First-principles data

compound	system	functional	remark	result
unsaturated Si bond with three Si back-bonds near the SiO2/Si0.75Ge0.25(001) interface, Si0.75Ge0.25 being strained to Si	0.8 Å into the Si0.75Ge0.25 from interface 2, total charge +1, reaction: Si-H + H in a bond of the channel → bare Si + H2	HISS	one path at one site in one model; the H2 is bound to the site; the reactants have a lower arrangement; the same calculation in HSE06 missed its lab check	Ea,fwd 1.00 eV; reaction energy 0.56 eV
Si DB with three O nearest neighbours near the Si(001)/SiO2 interface (model #3)	3.6 Å into the amorphous SiO2 from interface 2, total charge 0, reaction: Si-H + H′2 → Si-H′ + HH′	HSE	one path at one site in one model; this method missed its lab check	Ea,fwd 2.34 eV; reverse energy barrier 2.70 eV; reaction energy -0.36 eV
carbon dangling bond back-bonded to three silicon atoms near the interface of SiO2 on the polar basal faces of 4H-SiC (model #4)	0.8 Å into the 4H-SiC from interface 2, the C face, (000-1), of 4H-SiC against SiO2, total charge 0, reaction: C• + H2 → C-H + H	HSE	one path at one site in one model; the reactants have a lower arrangement; this method missed its lab check	Ea,fwd 0.12 eV
an O vacancy near the interface of amorphous SiO2 on amorphous InGaZnO4 (model 2)	1.8 Å into the amorphous SiO2 from interface 1, total charge 0, reaction: Si-Si + H2 → Si-H + H-Si	HISS	one path at one site in one model; may include a change elsewhere in the stack; not checked against measurements	Ea,fwd 1.71 eV; reverse energy barrier 3.82 eV; reaction energy -2.11 eV